[PBEsol on HSE06 geometries] diamond-cubic Ge (space group Fd-3m), C on Ge's site next to N on Ge's site, at the measured lattice, charge 0, spin 1/2, about C3v symmetry, nucleus: Ge with 4 Ge at 2.45 Å, 7.51 Å from the atom with the most spin, mean of 3 alike (remark: the isotropic part lacks core polarization): ⁷³Ge isotropic HF parameter a = -1.31 MHz, uniaxial part (A∥ − A_iso)/2 of the Ge-73 hyperfine tensor = -0.48 MHz
[DD-PBE0 on HSE06 geometries] rutile GeO2 (space group P42/mnm), Si on Ge's site next to a vacancy of Ge, charge -3, spin 1/2, about C1 symmetry, nucleus: Ge with 6 O at 1.74 to 1.95 Å, 1.93 Å from the atom with the most spin (remark: the isotropic part lacks core polarization): ⁷³Ge isotropic HF parameter a = 9.14 MHz, uniaxial part (A∥ − A_iso)/2 of the Ge-73 hyperfine tensor = 0.26 MHz